{"formula": "a-InGaZnO4 at a low density of 5.53 g/cm³", "case": "O atom (bonded to 1 In, 2 Ga and 1 Zn; 3.08 Å from the defect) at interstitial H (charge -1; as H on metal; nearest metals Zn at 1.8 Å, In at 1.9 Å, Ga at 2.6 Å, Zn at 2.7 Å and Ga at 3.4 Å)", "xc": "HSE06 on r²SCAN geometries", "remark": "such values missed their lab check; a learned potential made the glass; usually not the lowest form at this charge", "quadrupole coupling C_Q of ¹⁷O [MHz]": 2.41}